At the r²SCAN level, TaCoIrZn (space group #216) (remark: metallic, and in good metals electrons carry most of the heat) shows a bulk over shear modulus of 2.76, a longitudinal sound speed of 4.84 km/s, a transverse sound speed of 2.39 km/s, a mean sound speed of 2.68 km/s, a Debye temperature of 331 K and a minimum lattice thermal conductivity of 0.92 W/(m K).